r2SCAN+rVV10 predicts that the reaction C6H13S* → C6H13* + S* at a full inhibitor layer of hexanethiol (bound by HexSH → C6H13S* + ½ H2; 5.7 per nm²) on clean ruthenium (0001) surface (lateral cell area: 1.57 nm²) (remark: this method missed its lab check on layers' densities and losses; the products may lie far above their lowest places) has a ΔE_r (products adsorbed on the surface) of 0.45 eV.
r2SCAN ΔSCF predicts that Ti on a lattice site in Ge-I (at the measured lattice, charge 0, atom: Ge with 3 Ge at 2.45 Å and 1 Ti at 2.52 Å, 2.5 Å from the defect) (remark: such values missed their lab check; one k-point can split like atoms by about 0.3 eV) has a Ge 2p XPS chemical shift relative to the defect-free host of -0.49 eV, an initial-state component of the germanium 2p XPS chemical shift, referenced to the defect-free host of -0.44 eV and a ΔE_B(Ge 2p) due to final-state effects (vs. the pristine host) of -0.05 eV.
LAK on r2SCAN geometries gives an O atom (bonded to 2 In and 1 Ga; 3.03 Å from the defect) at an O vacancy (charge +2; the missing O was bonded to 1 In, 1 Ga and 1 Zn; nearest metals Zn at 2.2 Å, In at 2.2 Å, Ga at 2.3 Å, Zn at 3.3 Å and In at 3.4 Å) in a-In–Ga–Zn–O with cation ratio In:Ga:Zn = 4:2:3 (remark: such values missed their lab check; a learned potential made the glass) a ¹⁷O quadrupolar coupling constant C_Q of 4.87 MHz.
harmonic transition-state theory on RPBE//rev-vdW-DF2 predicts that MoCl4* → MoCl3* + Cl* on Mo(110) precovered with 7.1 NH/nm² (simulation cell of 1.12 nm² in the surface plane) (remark: the layer rearranges into a higher form than its reference, and a lower one may exist; it may split as it lands; the layer has a lower arrangement that the search missed; the barrier may be far too high, as the path may not begin at the reactant's lowest pose; the search may have missed a lower arrangement of the layer; may be too fast, as any rise to the separated fragments isn't counted) has a log10 k_f(200 °C) in s⁻¹ of 6.3, a log10 k_f(300 °C) in s⁻¹ of 7.4 and a log10 k_f(400 °C) in s⁻¹ of 8.2.
HSE06 on r2SCAN geometries predicts that a Zn atom (bonded to 4 O; 3.44 Å from the defect) at interstitial H (charge +1; as a hydroxyl; nearest metals Zn at 2.4 Å, Zn at 2.6 Å, Zn at 2.6 Å, Zn at 3.0 Å and Ga at 3.0 Å) in amorphous GaZnO_x (Ga/Zn = 1/5) (remark: such values missed their lab check; a learned potential made the glass) has a ⁶⁷Zn quadrupole coupling C_Q (eQV_zz/h) of 25.9 MHz.
DD-PBE0 on HSE06 geometries predicts that a substitutional N impurity at the O site complexed with a substitutional Al impurity at the Hf site in baddeleyite-type HfO2 (charge -1, spin 1/2, on the O site with 3 Hf at a mean 2.08 Å, about C1 symmetry, nucleus: Hf with 6 O at 2.04 to 2.27 Å and 1 N at 2.20 Å, 2.2 Å from the atom with the most spin) (remark: this charge is never the stable one; the isotropic part lacks core polarization) has an isotropic hyperfine coupling constant of ¹⁷⁷Hf of -23.6 MHz and a dipolar ¹⁷⁷Hf hyperfine coupling constant T (A∥ = a_iso + 2T) of -0.72 MHz.
r2SCAN+rVV10 gives Br2 adsorbed on TiN(111) terminated by a NH monolayer that continues the N sublattice (coverage 1.08 per nm², reacted: split into Br (on Ti) and Br (unbound), 1 Br-Br bond opened) (remark: an idealized termination) a nonlocal dispersion component of E_ads of -0.15 eV.
ωB97X-D3(BJ) predicts that gaseous C2F4⁻ (doublet, anion of: tetrafluoroethylene) (remark: the ion is at best metastable) has a Hirshfeld (stockholder) charge of each F atom of -0.17 e, a Hirshfeld (stockholder) charge of each C atom of -0.15 e, a spin population (Hirshfeld) of each fluorine atom of 0.05 and a spin population (Hirshfeld) of each carbon atom of 0.40.
DFT-LDA predicts that anatase TiO2:Sn (3 Sn_Ti per 8 f.u.) (one special quasirandom structure, stress-free, space group P2, axes of the ideal anatase cell ordered a ≤ b) (remark: the same calculation in PBEsol on the r2SCAN+rVV10 structure missed its lab check) has an a-axis high-frequency permittivity ε_∞ of 5.46, an ε_∞ (E ∥ b) of 5.46 and an ε_∞ along c of 5.32.
rev-vdW-DF2 on r2SCAN+rVV10 geometries predicts that Pd adatom on a free-standing 1T-ZrS2 monolayer containing a single top-layer S vacancy (remark: the same calculation in r2SCAN+rVV10 missed its lab check) has an E_bind at the most favourable binding site, free-atom reference, positive when bound of 4.24 eV, a saddle-point energy for passing through, measured from the free-atom limit of -2.40 eV, an energy at the most stable site relative to an adatom on the pristine sheet of -0.56 eV and an E_TS for penetration vs. adatom on the pristine sheet of 1.28 eV.
transition-state theory on rev-vdW-DF2//r2SCAN+rVV10 predicts that the reaction Mo(cht)(CO)3 → Mo(cht)(CO)2* + CO (Mo(cht)(CO)3 = tricarbonyl(cycloheptatriene)molybdenum) at a full inhibitor layer of trimethoxy(propyl)silane (bound by Si(nPr)(OMe)3 + H* → SiC5H13O2* + CH4O; 2.8 per nm²), less one molecule per cell, on amorphous SiO2 with 4.1×10¹⁴ OH/cm² (1.45 nm² supercell, gas pressure 10 Pa) (remark: not checked against measurements; one patch of a glass that a learned potential made; the slab has a lower form; with estimated vibrations) has an Arrhenius desorption energy E_des of the gaseous product, T = 250 °C of 0.17 eV and a log10 of the desorption rate constant of the gaseous product in s⁻¹ at 250 °C of 11.9.
ωB97M-V/SMD//B3LYP-D4 with 12 explicit outer waters predicts that aqueous [Zr(OH)(H2O)6]³⁺ (pentagonal bipyramidal, singlet) (remark: a structure keeps a stray imaginary mode) has an average total IAO charge on the outer-sphere water molecules of 0.97 e.
r2SCAN meta-GGA gives TaN (space group Fm-3m) (shear plane (110), shear direction [1-10], remaining stresses zero) (remark: in r2SCAN the structure is unstable, or nearly so, even before it's strained) an elastic strain energy per atom at a shear strain of 14% of 145.0 meV atom⁻¹ and an elastic strain energy per atom at a shear strain of 17.5% of 198.7 meV atom⁻¹.
r2SCAN meta-GGA gives an O atom (neighbours Zn at 1.96 Å (which has 3 O), Zn at 2.03 Å (4 O), In at 2.18 Å (6 O), In at 2.37 Å (4 O); 3.49 Å from the defect) at an O vacancy (charge +1; the missing O was bonded to 3 In; nearest metals In at 2.0 Å, In at 2.3 Å, In at 2.4 Å, Ga at 3.3 Å and Ga at 3.7 Å) in low-density non-crystalline InGaZnO4 (mass density 4.75 g/cm³) (remark: a learned potential made the glass; this form is never the stable one in HSE06) a s-orbital spin population in the atom's PAW sphere of 0.007 electrons and a p-orbital spin population in the atom's PAW sphere of 0.070 electrons.
HSE06-D3//r2SCAN+rVV10 gives O2 at the H-terminated 4H-SiC(0001) surface, one H atom per topmost Si (non-dissociative adsorption, θ = 1.02 nm⁻²) (remark: not checked against measurements; at best metastable, as a reacted form is lower in r2SCAN+rVV10) an E_slab+ads − E_slab − E_ads,free of -0.08 eV.
HSE06 hybrid DFT gives interstitial H near the interface of HfO2/SiO2 on Si(110) (2.3 Å into the amorphous HfO2 from interface 3, the second interface of SiO2 with HfO2, bonded to 1 O at charge +1, bonded to 3 Hf at charge -1) (remark: one site in one model; one charge is only metastable; this method missed its lab check; includes rebonding) a ΔQ (0/-1) of 13.5 amu^½ Å.
r2SCAN-D4/SMD//B3LYP-D4 with no outer waters gives the displacement of H2O from [In(H2O)6]³⁺ by C3H10N2 to form [In(C3H11N2)(OH)(H2O)4]³⁺ in aqueous solution (ligand, in any protonation state: 1,3-diaminopropane) (remark: the same calculation in ωB97M-V/SMD missed its lab check; the method's mean absolute error on like measurements is 8.8 log units) a decadic logarithm of the complexation constant at 25 °C of 16.2.
transition-state theory on RPBE-D3(0) on r2SCAN+rVV10 geometries gives one Ar atom on free-standing monolayer h-BN with a four-atom hole (one N and its three neighbours) whose 6 rim atoms are replaced by O (remark: not checked against measurements; rough, by a factor of ten or more; no tunnelling) a log10(rate/s⁻¹) for single-pore barrier crossing from the gas (p = 1 bar, T = 25 °C) of -21.9 and a log10(rate/s⁻¹) for single-pore barrier crossing from the gas (p = 1 bar, T = 400 °C) of -6.4.
r2SCAN+rVV10 gives Mo on Al's site in AlSb (space group F-43m) a Q_Bader(Mo), q = +1 of 0.63 e, a Q_Bader(Mo), q = 0 of 0.58 e and a Q_Bader(Mo), q = -2 of -0.07 e.
r2SCAN meta-GGA gives the Σ3 (112) symmetric tilt grain boundary about the [1-10] axis in CsCl-type NiAl, with Si substituting for Al (solute coverage of 2.49 nm⁻²) a minimum Si–Ni separation of 2.33 Å, a minimum Si–Al separation of 2.60 Å and a segregation-induced normal expansion of the grain boundary, relative to the undecorated boundary of -0.03 Å.
DD-r2SCAN gives a substitutional Mg impurity at the Hf site in HfZrO4 (space group Pc) (spin magnetic moments of 0 and 1 μB in charge states 0 and -1, respectively) (remark: the same atoms are lower as another defect; one charge is never the lowest (negative U); one vibration describes it poorly; the host also self-traps holes; such barriers missed their lab check, and real ones can be far lower) an E_b,p (classical, CC diagram, q = -1 before capture) of 0.46 eV.
PBE0-D3(BJ)/SMD//B3LYP-D4 predicts that the aqueous-phase Si-Si bond-breaking reaction of HF with Si(GeH3)(SiH3)(OH)-SiH3 (a model compound for SiGe) (3 additional explicit H₂O, etchant at 1 mol L⁻¹, associative reaction path) (remark: this method missed its lab check) has an effective activation Gibbs energy at 25 °C (maximum rise above the lowest preceding minimum, reactants included) of 94.7 kJ/mol and a log10 of the Eyring rate constant per bond (s⁻¹) at 25 °C and 1 M etchant of -3.8.
ωB97M(2)//PBE0-D3(BJ) gives the gas-phase reaction SiCl3(OiPr) → SiHCl3 + Me2CO (remark: not checked against measurements) a ΔH^‡(298 K), single step of 293.7 kJ/mol.
transition-state theory on ωB97M-V//r2SCAN+rVV10 predicts that the reaction O-H* + ZnEt2 → O-ZnEt* + C2H6 (first ligand exchange) on hydroxylated α-Al2O3(0001) with 15.3 bridging OH/nm² (1.37 nm² slab cell) (remark: r2SCAN+rVV10 missed its lab check on barriers) has a log10 k_ads→TS (k in s⁻¹) at 100 °C of 2.8, a log10 k_ads→TS (k in s⁻¹) at 200 °C of 4.9, a log10 k_ads→TS (k in s⁻¹) at 300 °C of 6.3 and a log10 k_ads→TS (k in s⁻¹) at 400 °C of 7.2.
RPBE//r2SCAN+rVV10 gives the reaction CH3* + H* → CH4(g) (recombinative desorption) at an adatom and the nearest rest atom (N-CH3 and Ga-H) on otherwise H-covered GaN(0001)-2×2 with N adatoms (1.05 nm² cell) (remark: r2SCAN+rVV10 missed its lab check on barriers; a spin crossing wasn't calculated; its electronic state is in doubt) an activation energy E_a of 3.70 eV and a reverse activation energy from the adsorbed products of 2.21 eV.
TASK on r2SCAN geometries predicts that tetragonal SnO2 (P42/mnm) with 2.08% of the O atoms replaced by S (1.1×10²¹ cm⁻³) (periodic array of neutral dopants, at the undoped r2SCAN lattice, site symmetry m, no spin-orbit coupling) (remark: not checked against measurements; another form is close in energy, and other methods may prefer it) has a doping-induced conduction band edge shift (aligned at the host cores) of 0.104 eV, a fraction of spectral weight preserved at the conduction band edge of 98 % and a S character at the bottom of the conduction band of 1.5 %.
ωB97M-V//ωB97X-D3(BJ) gives the gas-phase dissociative electron attachment e⁻ + AlMe(SH) → AlMe + SH⁻ (remark: not checked against measurements) a thermochemical threshold at 0 K of 0.17 eV.
DD-RSH-CAM gives a substitutional Cl impurity at the O site in ferroelectric LiNbO3 (space group R3c) a d_NN(Cl–Li) at q = +1 of 2.22 Å, a Cl displacement from the ideal lattice site, charge state +1 of 0.34 Å, a d_NN(Cl–Li) at q = 0 of 2.22 Å and a Cl displacement from the ideal lattice site, charge state 0 of 0.34 Å.
RPBE//r2SCAN+rVV10 gives the etch step CCl4(g) → CCl2 (on 1 O) + 2 Cl (each on 1 Ti) (CCl4 breaking its C-Cl bond) on bare rutile TiO2(110) (1.15 nm² cell) (remark: not checked against measurements; sensitive to the slab's thickness; the saddle may be that of another motion) an E_a from the adsorbed state of 1.04 eV, a transition-state energy relative to the separated reactants of 1.49 eV, a barrier height for the reverse reaction of 2.74 eV and a max_(i<j) (E_j − E_i) along the reaction path of 1.49 eV.
DFT-LDA gives anatase-type TiO2 with Ti-site co-doping by 1 Mg and 1 W per 8 formula units (lowest-energy configuration found, relaxed to zero stress, space group P-42m, parent anatase axes with a ≤ b) (remark: the same calculation in PBEsol on the r2SCAN+rVV10 structure missed its lab check) an a-axis high-frequency permittivity ε_∞ of 6.24, an ε_∞ (E ∥ b) of 6.24 and an ε_∞ along c of 5.77.
r2SCAN on r2SCAN+rVV10 geometries predicts that the reaction Si-CH3 + HCl → Si-Cl + CH4 of one molecule with one Si-CH3 bond in organosilicate glass (SiCOH) with one methyl group to three Si (modelled as Si30C10O55H30) (at the bond with the lowest transition state found) (remark: barely checked against measurements; the glass is a bond-switching model; probably about 0.2 eV too low, to judge by coupled cluster on molecules) has a ΔE‡ relative to the molecule's lowest minimum beside the bond of 1.94 eV.
optB86b-vdW on r2SCAN geometries predicts that Ru dissolved in WSi2 (space group I4/mmm) (chemical potentials bounded by the elemental phases or spontaneous vacancy formation, competing compounds not considered) (remark: not checked against measurements; may not be converged with the cell's size; this route is in doubt) has a W-rich equilibrium activation enthalpy of interstitial diffusion, with its most stable site as the zero of energy of 7.38 eV and a Si-rich equilibrium activation enthalpy of interstitial diffusion, with its most stable site as the zero of energy of 8.30 eV.